With MACE-MPA-0 (machine-learned potential), we obtain for PdTe2 in P-3m1 (+2% uniaxial strain along [1-100], other dimensions held) a lowest Γ-point phonon frequency excluding acoustic modes (imaginary reported as negative) of 60.61 cm⁻¹.
When unstrained GaP (F-43m) is measured, the hole mass is 0.67 m_e (300 K). Calculations on GaP in P6_3mc (keeping the GaAs lattice) with DFT-PBE yield a directional harmonic mean hole mass ⟨1/mh*⟩⁻¹ of 0.128 m0.
Calculations on CoCuSnBi in P3m1 with DFT-PBE yield an average DOS within approximately ±0.2 eV of the Fermi level of 0.678 states/eV per atom.
Calculations on alpha-GaPO4 (ε_biax = -2.4% in the (0001) plane) with DFT (LDA) yield an effective mass of electrons of 0.53 m0.
Calculations on Sc2InAlO6 in R3 with r2SCANh yield a theoretical direct band gap of 5.299 eV.
Calculations on LiNbNCl in P-6m2 with DFT-PBE (remark: doubtful: it includes the strain energy of another functional's geometry) yield a formation energy from the elements of -0.86 eV/atom.
Experimentally, unstrained Ga0.5In0.5P (alloy, F-43m) has a band gap of 1.85 eV (direct). Calculations on InGaP2 in P3m1 (+1.6% biaxial strain in (0001), no Poisson relaxation) with GLLB-SC yield a theoretical direct band gap of 0.969 eV.
Calculations on NaClF2 in R-3m with PBE+SOC yield a formation energy from the elements of -1.63 eV/atom.
With r2SCAN+D3(BJ), we obtain for Ga7PAs6 in R3 an effective mass of electrons of 0.07 m0.
As measured, unstrained TiO2 (anatase, I41/amd) has an electron mass of 1 m_e (approximate). Calculations on rutile (TiO2) (ε_biax = -1.5% in the (001) plane) with GFN1-xTB (tight binding) yield an effective mass of electrons of 1.10 m0.
With PET-OMat-S+D3(BJ) (machine-learned potential), we obtain for BiSeS in C2/m (remark: without LO-TO splitting) a maximum zone-center phonon frequency (no LO-TO splitting) of 465 cm⁻¹.
With DFT-r2SCAN, we obtain for a sheet of Bi2Te2Se (-0.75% biaxial strain in its plane) an electron affinity (EA) of 4.42 eV.